Simulation summary

| Formula | Symmetry | Case | Functional | Result |
|---|---|---|---|---|
| rhombohedral ordered Mg0.8Hg0.2S | R3m, No. 160 | - | HSE | lattice thermal conductivity along the most conductive direction at room temperature from the Boltzmann transport equation with HSE06 10.69 W/(m·K); HSE06 isotope effect P = κ_pure/κ_nat − 1 on the lattice thermal conductivity at room temperature 4.2 % |
| rhombohedral lutetium sulfide | R-3c, No. 167 | temperature: 300 | HSE | lattice thermal conductivity along the most conductive direction at room temperature from the Boltzmann transport equation with HSE06 7.31 W/(m·K); κ_L,avg (300 K, isotopically pure, BTE, HSE06) 6.34 W/(m·K); τ_4ph⁻¹/τ_tot⁻¹ for heat-carrying phonons at room temperature (HSE06, Boltzmann equation) 6.2 %; cutoff MFP giving half of the total lattice thermal conductivity at room temperature by the BTE with the HSE06 hybrid functional 117.1 nm; κ_L along a at room temperature (HSE06, BTE) 5.84 W/(m·K); lattice thermal conductivity κ_b at room temperature from HSE06 BTE calculations 5.84 W/(m·K) |